## CoRu$_{7}$ in Fm$\bar{3}$m, keeping the CoNi$_{7}$ lattice
r2SCAN meta-GGA results
density of states within about 0.2 eV of the Fermi level: 0.675 states/eV per atom
largest spin moment on one atom: 0.000 μB